Task: estimate the HSE06 at r2SCAN's lattice result for C on Si's site next to C on Si's site in β-Si3N4 (P63/m) (charge +1, Cs symmetry).
Answer: mean distance from C to 3 N neighbours (for the defect's C with the shorter distance to its nearest N) 1.390 Å and bond length C-N (the 4th shortest at the defect) 1.461 Å